{"formula": "Nb2V5Mo5", "sg": "C2/m", "case": "neutral Mo-on-Nb antisite, 36-atom cell", "xc": "r²SCAN+SOC", "density of states within about 0.4 eV of the Fermi energy [states/eV per atom]": 0.865}
{"formula": "Se1 Si1 Th1", "sg": "I4/mmm", "case": "point defect In_Si, 1 of 10 replaced", "xc": "hybrid DFT (HSE06)", "remark": "doubtful", "density of states within about 0.4 eV of the Fermi energy [states/eV per atom]": 0.189}
{"formula": "tetragonal yttrium niobate", "case": "point defect Te_Nb, dopant: Te, 25%", "xc": "B3LYP", "total spin moment per cell [μ_B]": 1}
{"formula": "Cu3 Mg2 Ni1", "sg": "R-3m", "xc": "DFT (r2SCAN)", "lattice constant a [Å]": 4.853, "lattice constant c [Å]": 12.09}